{"compound": "Zr2Nb", "space_group": "I4/mmm", "system": "on the lattice of Ta2Nb", "method": "LAK", "calculated bandgap energy [eV]": 0.00}
{"compound": "CuAl7", "space_group": "P4/mmm", "system": "on the lattice of AgAl7", "method": "r²SCAN-L", "calculated bandgap energy [eV]": 0.00}
{"compound": "Al1 F6 Sr1", "space_group": "Fm-3m", "method": "PBEsol+D3(BJ)", "calculated bandgap energy [eV]": 0.00}
{"compound": "C2 Si1 V1", "space_group": "Pmn21", "system": "constrained to the WSiC2 lattice", "method": "LAK", "calculated bandgap energy [eV]": 0.00}